Within DFT (PBEsol), AuSr$_{2}$ in I4/mcm is found to have a calculated energy gap of 0.00 eV.
Within DFT (PBEsol), CdLiRbO$_{2}$ in P3m1 is found to have a Θ$_{D}$ (elastic) of 324.7 K.